Mg2GeSiP4 (space group I-4) / DSH / computed band gap: 2.26 eV
K2RbCsBr4 (space group P2/m, monoclinic) / HSE06 / computed band gap: 5.38 eV
Hg3MgTe4 (space group P-43m, cubic) / r2SCAN50 / computed band gap: 2.84 eV
PtPd2NiGe2 (space group P-4m2) / HSE06 / computed band gap: 0.00 eV
Ta2Co3Cu (space group R-3m), +6.75% shear strain between [0001] and [1-100] / HSE12 / computed band gap: 0.00 eV
In2RbCsI4 (space group C2, monoclinic) / DSH / computed band gap: 3.73 eV
Cu3Mg (space group I4/mmm, tetragonal) / HSE06 / computed band gap: 0.00 eV
SiGe9 (space group I-4m2, tetragonal), uniaxially strained by -1.6% along [110] / HSE06 / computed band gap: 0.82 eV
Cu2ZnZrSe4 (space group I-42m) / HSE06 / computed band gap: 1.81 eV
TeSeO6 (space group R-3, rhombohedral), (1,1) superlattice / HSEsol / computed band gap: 2.48 eV
Al3Ga4P3Sb4 (space group R3m, rhombohedral), sheared by +4.5% between the [0001] and [1-100] axes / HISS / computed band gap: 0.49 eV
ZnSc2GeO6 (space group R-3, rhombohedral) / r2SCAN / computed band gap: 4.40 eV
Lu2OSeF2 (space group R-3m) / r2SCAN+SOC / computed band gap: 3.00 eV
Au2Hf (space group P6/mmm, hexagonal), keeping the HfCu2 lattice / HISS / computed band gap: 0.00 eV
W3Ta (space group P4/mmm, tetragonal) / HISS / computed band gap: 0.00 eV
Ga6ZnCa (space group P4/mmm, tetragonal) / HSE06 / computed band gap: 0.00 eV
theta-MnN (space group I4/mmm, tetragonal), +2.4% biaxial strain parallel to (001) / HSE06 / computed band gap: 0.00 eV
Al6Ga4TaZr (space group I-42m, tetragonal) / r2SCAN / computed band gap: 0.00 eV
Cs2ZnF5 (space group P4/mmm), -1% biaxial strain in the (001) plane / HSE06 / computed band gap: 0.00 eV
Hg2ZnSe2Te (space group I-4m2) / r2SCAN+SOC / computed band gap: 0.00 eV
SnGaSe (space group C2/m, monoclinic) / LDA / computed band gap: 0.00 eV
zincblende AlAs (space group F-43m, cubic), uniaxially strained by -3% along [110] / RS-DDH / computed band gap: 1.85 eV; vs experiment: unstrained AlAs (F-43m): band gap = 2.17 eV (298 K)
Sn2AgYS4 (space group P2/m, monoclinic), uniaxially strained by -2% along [001] / TASK / computed band gap: 1.19 eV
Sn3PbCl4I4 (space group P1) / rVV10 (remark: doubtful: it relaxed to a cell whose proportions differ from the given one's by over 8%) / computed band gap: 2.04 eV